Calculations on CdAlGaS4 (space group I-4, #82) with PBEsol yield an elastic constant C33 of 56.34 GPa, an elastic constant C44 of 34.08 GPa, a highest zone-centre vibration of the computed cell of 443.1 cm⁻¹, an energy of mixing from CdGa2S4 and CdAl2S4 in the I-4 structure of 0.576 meV/atom, a Poisson's ratio (Hill average) of 0.268 and a longitudinal speed of sound in a polycrystal of 4.452 km/s.